DFT results

Task: estimate the harmonic transition-state theory on RPBE//rev-vdW-DF2 result for the reaction CHCHCCH* + O* → CHCHCC* + OH* on the Ru(10-15) surface.
Answer: log10 of the forward rate constant in s⁻¹ (200 °C, per site at unit coverages) 1.4, log10 of the forward rate constant in s⁻¹ (300 °C, per site at unit coverages) 3.5, log10 of the forward rate constant in s⁻¹ (400 °C, per site at unit coverages) 5.0 and log10 of the backward rate constant in s⁻¹ (300 °C, per site at unit coverages) 3.0

Task: estimate the harmonic transition-state theory on r2SCAN+rVV10//rev-vdW-DF2 result for the reaction CH3CO* + O* → CH2CO* + OH* on the Mo(110) surface (remark: the same calculation in rev-vdW-DF2 missed its lab check on barriers).
Answer: log10 of the forward rate constant in s⁻¹ (200 °C, per site at unit coverages) -1.9, log10 of the forward rate constant in s⁻¹ (300 °C, per site at unit coverages) 0.5, log10 of the forward rate constant in s⁻¹ (400 °C, per site at unit coverages) 2.3 and log10 of the backward rate constant in s⁻¹ (300 °C, per site at unit coverages) 8.8